First-principles data

MgGeO2 [#99] was studied in r2SCAN (remark: doubtful: it includes the strain energy of another functional's geometry), where its E_f equals -1.7 eV per atom.
Within PBE, Pb2GeSe3 [#164] (remark: doubtful: it includes the strain energy of another functional's geometry) is found to have an E_f of -0.4 eV per atom.
HfVS4 [#164] was studied in PBE (remark: doubtful: it includes the strain energy of another functional's geometry), where its E_f equals -1.2 eV per atom.
Within PET-MAD-S 1.6 (machine-learned potential), OsTe2 [Pa-3] is found to have an E_f of -0.1 eV per atom.
Ge2Ga2Te5 [P-3m1] was studied in rev-vdW-DF2, where its E_f equals -0.1 eV per atom.
Ag6GaSb [#25] was studied in r2SCAN (remark: doubtful: it includes the strain energy of another functional's geometry), where its E_f equals 0.0 eV per atom.
Within SCAN, SnSi3C2Ge2 [#38] (remark: doubtful: it includes the strain energy of another functional's geometry) is found to have an E_f of 0.4 eV per atom.
Ag5CuSb2 [#25] was studied in LDA (remark: doubtful: it includes the strain energy of another functional's geometry), where its E_f equals 0.1 eV per atom.